Calculated properties

PBEsol gives CsFeI2Br (C2/m) (spins 120° spiral) an avg. NN distance rNN of 2.743 angstrom.
PBEsol gives D03 triiron silicide (+2.4% uniaxial strain along [001], other dimensions held) an avg. NN distance rNN of 2.413 angstrom, a shortest Fe–X distance (X in the first shell) of 2.413 angstrom and a maximum first-shell Fe–neighbour separation r_max of 2.413 angstrom.